{"compound": "Mo2P3", "space_group": "P-6m2", "method": "DFT-r2SCAN", "εd of occupied Mo states [eV]": -3.61}